DFT results

compound; space group; case; theory; remark; result
PbMgS2; P4/mmm, tetragonal; -; PBE; doubtful: it includes the strain energy of another functional's geometry; enthalpy of formation -0.8 eV per atom
ordered W0.5Mo0.5O3; P6/mmm, hexagonal; -; LDA; -; enthalpy of formation -2.4 eV per atom
GeTaVS6; -; two-dimensional structure; PBEsol; -; calculated bandgap energy 0.2 eV
ordered W0.25Mo0.75S2; Pmm2, orthorhombic; -; r²SCAN+rVV10; doubtful; electron effective mass 0.70 mₑ